First-principles data

| Crystal | Theory | Nearest-neighbor Hf distance at the lowest-energy site [Å] | had at the global-minimum site (zero at the clean surface's outermost atom) [Å] | Adatom local spin magnetic moment, magnitude, by Hirshfeld analysis at the energetically most favorable site [μB] | E(hcp) − E(fcc) [eV] |
|---|---|---|---|---|---|
| Zn adatom on Hf(0001) | DFT (PBEsol) | 2.77 | 2.03 | 0.00 | -0.137 |